A Cd-for-Ta substitution in trirutile nickel tantalate (substituted fraction x = 1/8) was studied in r²SCAN+rVV10, where its total magnetic moment per cell equals 5 μB and its largest local magnetic moment (spin contribution) equals 1.521 μB.
Within N12, a neutral Ga monovacancy (site 2 of 3) in Al4Ga3As6Sb in Imm2 (supercell size: 28 atoms) (remark: doubtful) is found to have a total magnetic moment per cell of 0.000 μB and a largest local magnetic moment (spin contribution) of 0.000 μB.
A neutral Y monovacancy in BiYMg2O6 in R3 (supercell size: 40 atoms) was studied in v2-sregTM, where its total magnetic moment per cell equals 2.99 μB and its largest local magnetic moment (spin contribution) equals 0.585 μB.
A Bi-for-Te substitution in Be2SeTe in I-42d (substituted fraction x = 1/16) was studied in LDA (remark: doubtful: the moment doesn't fit the electron count, so bands are partly filled on this k-mesh), where its total magnetic moment per cell equals 0.730 μB and its largest local magnetic moment (spin contribution) equals 0.176 μB.
A Nb-for-Y substitution in perovskite yttrium scandate (12.5% Nb-doped) was studied in r²SCAN, where its total magnetic moment per cell equals 2 μB and its largest local magnetic moment (spin contribution) equals 1.168 μB.
A Ni-for-Al substitution in chalcopyrite copper aluminum ditelluride (10% Ni-doped) was studied in r²SCAN+rVV10 (remark: doubtful: the moment doesn't fit the electron count, so bands are partly filled on this k-mesh), where its total magnetic moment per cell equals 2.768 μB and its largest local magnetic moment (spin contribution) equals 1.174 μB.
Within PBEsol, an Er-for-In substitution in indium phosphide (InP) (substituted fraction x = 1/16) is found to have a total magnetic moment per cell of 2.96 μB and a largest local magnetic moment (spin contribution) of 2.657 μB.
A Si-for-S substitution in 2H-tungsten disulfide in P63/mmc (substituted fraction x = 1/16) was studied in rVV10 (remark: doubtful: the moment doesn't fit the electron count, so bands are partly filled on this k-mesh), where its total magnetic moment per cell equals 0.694 μB and its largest local magnetic moment (spin contribution) equals 0.200 μB.
A Ge-for-P substitution (site 1 of 2) in Sn2Mg2P3As in C2 (substituted fraction x = 1/12) was studied in rVV10 (remark: doubtful: the moment doesn't fit the electron count, so bands are partly filled on this k-mesh), where its total magnetic moment per cell equals 0.889 μB and its largest local magnetic moment (spin contribution) equals 0.214 μB.
Within r²SCAN, a Ge-for-Sb substitution (site 2 of 2) in Ga6P3AsSb2 in P3m1 (substituted fraction x = 1/6) (remark: doubtful) is found to have a total magnetic moment per cell of 0.250 μB and a largest local magnetic moment (spin contribution) of 0.036 μB.
Within HSE06+D3(BJ), a Ca-for-Mo substitution in 2H-molybdenum diselenide (12.5% Ca-doped) (remark: doubtful) is found to have a total magnetic moment per cell of 2 μB.
An I-for-S substitution (site 2 of 3) in silver thiophosphate (Ag3PS4) in Pmn21 (substituted fraction x = 1/16) was studied in PBEsol, where its total magnetic moment per cell equals 1 μB and its largest local magnetic moment (spin contribution) equals 0.177 μB.
Re substituting for Cu in stannite Cu2ZnGeSe4 in I-42m (1 in 8) was studied in PBEsol (remark: doubtful: the moment doesn't fit the electron count, so bands are partly filled on this k-mesh), where its total magnetic moment per cell equals 0.719 μB and its largest local magnetic moment (spin contribution) equals 0.296 μB.
Within PBEsol, N substituting for O (site 1 of 3) in SiO2 in Pnnm (3.12% N) is found to have a total magnetic moment per cell of 1 μB and a largest local magnetic moment (spin contribution) of 0.565 μB.
Within PBEsol, a Hg-for-In substitution (site 2 of 2) in InTlBr3 in R3 (substituted fraction x = 1/6) (remark: doubtful: the moment doesn't fit the electron count, so bands are partly filled on this k-mesh) is found to have a total magnetic moment per cell of 0.555 μB and a largest local magnetic moment (spin contribution) of 0.092 μB.
Within rVV10, V substituting for Si in CdI2-type SiS2 in P-3m1 (1 in 9) is found to have a total magnetic moment per cell of 1 μB and a largest local magnetic moment (spin contribution) of 0.946 μB.